We ran r²SCAN+rVV10 on a superlattice of alternating (110) layers of perovskite BaTiO3 and BaSnO3 (2 and 2 cation planes in turn, stress-free, space group Pma2, pseudocubic axes a ≤ b) (remark: not checked against measurements; the cell is polar, so this may be a frozen ferroelectric's response) and found that its ionic polarisation using formal charges is 12.2 μC/cm2.
When the ligand transfer F* + Ga(NMe2)3 → NMe2* + GaF(NMe2)2, which hands NMe2 to a top Li atom (originally bonded to 5 F) on LiF(100) (1.18 nm² cell) is calculated with r²SCAN+rVV10 (remark: not checked against measurements; the product has a lower form), the reaction energy from the separated reactants to the separated products is 3.18 eV.
We ran PBEsol on C at the S position (C(S)) in tungstenite (tungsten disulphide) (space group P63/mmc) (2H polytype, at the measured lattice, charge -1, C3v symmetry, local vibrational mode: the 2nd highest of 2) and found that its harmonic vibrational frequency is 611 cm-1.
When the reaction Rh(cod)(Cp)* → Rh(Cp)* + cod* on Rh(100) (cod: 1,5-cyclooctadiene) is calculated with r²SCAN+rVV10//rev-vdW-DF2 (remark: this method puts whole depositions too far uphill), the ΔEr (each adsorbed species calculated separately) is -1.91 eV.
When one impact of a neutral 25 eV Xe atom on silicon (100) (clean p(2×2) buckled-dimer starting surface, added chlorine coverage 10.2 nm⁻²) (vertical incidence, aimed 0.1 Å from the highest Si, line passing 1.85 Å from an Cl at z = +1.0 Å and 0.10 Å from an Si at z = 0 (z up from the top), slab 0 K, at the projectile's peak force) is calculated with PBEsol on r²SCAN geometries (remark: not checked against measurements; one trajectory, not a mean), the E_pot − E_pot(slab at rest, projectile at ∞) is 8.95 eV.
We ran r²SCAN+rVV10 on a free-standing Hf0.5Zr0.5O2 slab (parent phase: polar orthorhombic Pca21, orientation: (011), cation layers: 8) (polar c axis, alternating Hf and Zr planes, 3 O adsorbed as peroxide on each surface per 37 Å² cell) (remark: the same calculation in HSE06 missed its lab check; the k-mesh can miss a band edge) and found that its E_vac − E_VBM(bulk) at the positive polar surface is 7.78 eV and its bulk-referenced ionization potential of the negatively polarized surface is 8.95 eV.
We ran r2SCAN on an O atom (bonded to 1 Ga and 3 Zn; 2.81 Å from the defect) at an O vacancy with one H 2.9 Å away (charge -1; as H on metal; the missing O was bonded to 4 Zn; the metals nearest to the vacant site are Zn at 1.1 Å, Zn at 1.6 Å, Zn at 2.2 Å, Zn at 3.2 Å and Zn at 3.3 Å) in amorphous In-Ga-Zn oxide (In:Ga:Zn = 1:1:4) (remark: such values missed their lab check; a learned potential made the glass; metals trap two of the electrons, and in HSE06 such forms are almost never as stable as charge +1; includes a lasting rearrangement of the glass) and found that its ¹⁷O C_Q is -1.88 MHz and its asymmetry parameter η of the electric field gradient tensor is 0.79.
When an In atom (with a share of the trapped electrons; neighbours O at 2.09, 2.16, 2.27 and 2.50 Å; nearest metal In at 2.92 Å; 1.61 Å from the defect) at an O vacancy holding one H (charge -1; as H on metal; the missing O was bonded to 2 In and 2 Ga; nearest metals In at 1.6 Å, In at 2.1 Å, Ga at 2.2 Å, Ga at 2.3 Å and Zn at 3.4 Å) in amorphous mixed oxide of indium, gallium and zinc in the atomic proportions 2:3:1 is calculated with LAK on r²SCAN geometries (remark: such values missed their lab check, which had only other elements; a learned potential made the glass; metals trap two of the electrons, and in HSE06 such forms are almost never as stable as charge +1), the ¹¹⁵In quadrupolar coupling constant C_Q is -247 MHz and the asymmetry parameter η of the electric field gradient tensor is 0.53.
We ran r²SCAN ΔSCF on a Zn atom (neighbours O at 1.96, 1.96, 2.07 and 2.08 Å; nearest metal Ga at 2.92 Å; 3.93 Å from the defect) at an O vacancy (charge +2; the missing O was bonded to 3 Ga; nearest metals Ga at 1.5 Å, Ga at 2.0 Å, Ga at 2.8 Å, Ga at 3.0 Å and Ga at 3.4 Å) in amorphous Ga-Zn-O with Ga:Zn = 5:1 (remark: not checked against measurements; a learned potential made the glass; without the cell's charged background, about 0.2 eV higher per unit of positive charge) and found that its Zn 2p core-level shift (CLS) from the mean Zn binding energy in the pristine film is -0.25 eV.
We ran HSE06 on a substitutional Be atom (Be(C)) in cubic diamond (carbon) (charge 0, spin 1, about Cs symmetry, nucleus: C with 4 C at 1.50 to 1.55 Å, 1.5 Å from the atom with the most spin, mean of 2 alike, the higher in isotropic coupling's size of 2 such) and found that its isotropic ¹³C hyperfine coupling constant is -5.31 MHz, its dipolar ¹³C hyperfine coupling constant T (A∥ = a_iso + 2T) is 1.43 MHz, its Voronoi spin population of the atom is 0.009 electrons, its integrated s spin density inside the atomic PAW sphere is -0.001 electrons and its site-projected net spin of p character (PAW sphere) is 0.003 electrons.
We ran r²SCAN+rVV10 on zinc blende GaN with Be on 4.17% of the cation sites and Ge on 4.17% of the cation sites (stress-free, one quasi-random Ga44Be2Ge2N48 cell) (remark: not checked against measurements) and found that its energy relative to the wurtzite phase is 18.8 meV per formula unit.
We ran r²SCAN+rVV10 on aniline adsorbed on clean GaP(110) (not dissociated, surface concentration 0.80E14 cm-2) and found that its q_ads (Bader, net) is 0.09 e and its shift in the local vacuum level above the surface upon adsorption is -0.71 eV.
When the reaction Ga-O + H2 → Ga-H + H-O of one molecule with one Ga-O bond in amorphous phase of Ga2O3 (representative scissile bond of 1.87 Å, attacked Ga center 4-fold coordinated by O, departing O 3-fold by Ga, angled 111° and 121° from that bond) is calculated with transition-state theory on r²SCAN+rVV10 (remark: not checked against measurements; a learned potential made the glass; other bonds change too; may be several orders of magnitude too high; the search is unsure in glasses with a metal; reducing the cations instead may be far more favourable; rough, as the saddle's unstable mode wasn't resolved; no tunnelling or back reaction), the common logarithm of the rate constant in s⁻¹ at T = 25 °C, given a molecule neighboring the bond is -7.4 and the common logarithm of the rate per bond in s⁻¹ at sorption equilibrium with 1 bar of gas at 25 °C is -33.0.
When an antiparallel bilayer of CdI2-type PbBr2 in AbC CbA stacking (bottom-up stacking notation, uppercase anions) is calculated with optB86b-vdW (remark: not checked against measurements; sensitive to the choice of valence shells), the energy measured from that of the AbC AcB stacking sequence is 86.11 meV per unit cell and the d_int (distance between the layers' facing atomic planes) is 3.774 angstrom.
When the surface formed by adsorbing 7.1 O per nm² on clean NiSi(010) (Miller indices in the Pnma cell whose shortest axis is b) (lateral cell area of 1.13 nm²) is calculated with r²SCAN+rVV10 (remark: a rebuilt layer, which a real surface needn't reach; the starting surface has a lower form), the Bader charge before modification (mean), lifted surface Si bonded to 3 added O is 0.47 e, the mean q_Bader(Si) after modification, lifted surface Si bonded to 3 added O atoms is 2.72 e, the average pre-modification Si–Ni bond distance over the unbroken backbonds of lifted surface Si coordinated to 3 added O is 2.246 angstrom and the average length of the intact Si–Ni back bonds after surface modification (lifted surface Si bonded to 3 added O) is 2.307 angstrom.
When iron cluster (n = 6) on a bare RuAl(110) substrate (lowest-energy isomer identified, without surface reaction) is calculated with PBEsol (remark: the same calculation in r2SCAN+rVV10 missed its lab check; its magnetic state differs between methods), the average adatom–adatom binding energy per atom of the cluster, isolated-adatom reference (positive = attractive) is 0.27 eV, the energy cost of splitting off one atom as an isolated adatom is 0.46 eV, the energy per atom relative to the bulk metal is 0.64 eV, the per-atom atomization energy of the supported cluster, to free atoms and the bare surface is 5.01 eV, the energy cost of dividing into two surface-bound clusters with 4 and 2 atoms is 0.90 eV and the energy cost of dividing into two surface-bound clusters with 3 and 3 atoms is 1.23 eV.
We ran r²SCAN-D4//ωB97X-D3(BJ) on the gas-phase dissociative ionization e⁻ + SnH3(hmds) → SnH3 + hmds⁺ (rearranged) + 2 e⁻ (hmds: bis(trimethylsilyl)amido) (remark: not checked against measurements) and found that its thermochemical reaction threshold ΔE(0 K) is 8.88 eV.
When the band of the Ge-H stretch of GeH bonded to three Si (one mode per cell) at the reacting site after the step O-H* + HfCl4 → O-HfCl3* + HCl on Si0.5Ge0.5(100) in which the dimer Si carries OH and the dimer Ge carries H, alternating sides along the row (lateral cell size 1.2 nm²) is calculated with rev-vdW-DF2 (remark: one random arrangement of the alloy; the product may have lower forms), the avg. bond length (stretching bonds) is 1.550 angstrom.
When an O vacancy near the interfaces of HfO2 over SiO2 on Si(001) (3.6 Å from the second SiO2/HfO2 interface, numbered 3, into amorphous HfO2, 3 Hf bonded) is calculated with HSE06 (remark: one site in one model; not converged with the cell's size; a lower structure may be missing; this method missed its lab check; includes rebonding), the mass-weighted atomic displacement on charge capture or emission, ΔQ (+2/0) is 20.2 amu^½ Å.
When EtOH adsorbed on AlN(0001), with OH on three in four of the top Al atoms and H2O on the rest (coverage 1.00 per nm², intact) is calculated with rev-vdW-DF2//r²SCAN+rVV10 (remark: not checked against measurements; the slab has an unscreened polarization field; the surface is metastable, as it has a lower form), the E_slab+ads − E_slab − E_ads,free is -0.77 eV.
When first TS, Si-Si cleavage of Si(OH)3-SiH2F (Si cluster) by HF, aq. (3 further explicit waters, etchant at 1 mol/L, associative path; at this point: Si-F forms and 2 H transfers) is calculated with B3LYP-D4/C-PCM, the silicon–silicon separation along the bond to the leaving group is 2.331 angstrom, the magnitude of the imaginary wavenumber is 271 cm-1, the length of the partially formed Si-F bond is 1.934 angstrom and the angle of the bond being formed to the leaving-group bond is 77 degrees.
We ran HSE06 on Ag at the Sn position (Ag(Sn)) in tetragonal rutile stannic oxide (μ_tot(q = +1) = 0 μB, μ_tot(q = 0) = 1 μB) (remark: the carrier changes its orbital on the way; such barriers missed their lab check, and real ones can be far lower) and found that its activation barrier for capture of an electron at charge +1, Marcus model is 0.37 eV, its height of the crossing point above the initial-state minimum in the configuration coordinate diagram, hole capture at q = 0 is 0.00 eV and its Eb (Marcus), hole capture, q = 0 is 0.00 eV.
We ran LAK on r²SCAN geometries on rutile GeO2 (P42/mnm) with Ce on 6.25% of the Ge sites (2.2×10²¹ cm⁻³) (periodic array of neutral dopants, at the undoped r2SCAN lattice, site symmetry mmm, no spin-orbit coupling) (remark: not checked against measurements; another form is close in energy, and other methods may prefer it) and found that its v_doped/v_undoped (conduction band velocity, supercell folding corrected, at the filling level for one electron per dopant) is 1.02, its unfolded CB spectral weight at EF assuming 1 e⁻ per dopant is 81 %, its Ce-derived fraction of the conduction band (CB) at the nominal Fermi level for one electron per impurity is 1.9 % and its CB weight on replaced host atom (undoped, at EF for n = N_dopant) is 3.4 %.
When interstitial H in non-crystalline In-Mg oxide of metal ratio In:Mg = 5:1 (EF at the CBM, referenced to ½H2) is calculated with r2SCAN (remark: a learned potential made the glass; not checked against measurements), the std. dev. over samples of E_f at the most stable site, charge +1 is 0.21 eV and the standard deviation across samples of the formation energy at the most stable site in charge state -1 (hydride only for charge -1) is 0.17 eV.